Computed values

Zr3CdB4 (space group P-6m2) / DFT (r2SCAN) / compression modulus 155 GPa
Ti3W10C13 (space group R-3m) / DFT (r2SCAN) / compression modulus 370 GPa